Calculations on LuCoAl5 (P4/mmm, #123) with phonons alone in PBEsol, at 300 K yield an electron λ_mfp(300 K) of 16.9 nm.
With r²SCAN, we obtain for ScRu3C (Pm-3m, #221) an atomic volume of 13 A^3/atom.
Calculations on BaPtN (Cmcm, #63) with r²SCAN (remark: the magnetic order is undecided) yield a maximum atomic magnetic moment μ_max of 0.12 Bohr magnetons, a saturation magnetic polarisation J_s of 0.04 T, a magnitude of the spin polarization at the Fermi level of 1 % and an energy of the lowest non-ferromagnetic order relative to the ferromagnetic state of 2.2 meV per magnetic atom.
With r2SCAN, for the best-conducting or the mean polarisation, we obtain for Rh3Te4 (C2/m, #12) a lowest plasmon energy for the most conductive or the average polarisation of 20.06 eV.